Computed values

non-defective Ga-O bond near the SiO2-on-GaN interface (polar faces), 0.0 Å into the GaN from interface 1, the Ga face, (0001), of GaN against SiO2, total charge 0, reaction: Ga-O + H2O → Ga-OH + H-O by RPBE (remark: one path at one site in one model; the end is hardly a minimum; not checked against measurements) => energy of the final state relative to the neutral site alone and H2O in the gas -0.62 eV
normal Si-O bond close to the 4H-SiC(11-20)/SiO2 interface, 0.2 Å into the 4H-SiC from interface 1, total charge 0, reaction: Si-O + H2O → Si-OH + H-O by RPBE (remark: one path at one site in one model; may include a change elsewhere in the stack; the products have a lower arrangement; not checked against measurements) => energy of the final state relative to the neutral site alone and H2O in the gas 2.44 eV
an O vacancy near the interface of SiO2 on the polar faces of Al0.25Ga0.75N, 3.0 Å into the amorphous SiO2 from interface 1, the metal face, (0001), of Al0.25Ga0.75N against SiO2, total charge 0, reaction: Si-Si + H2O → Si-OH + H-Si by HISS (remark: one path at one site in one model; may include a change elsewhere in the stack; not checked against measurements) => energy of the final state relative to the neutral site alone and H2O in the gas -0.72 eV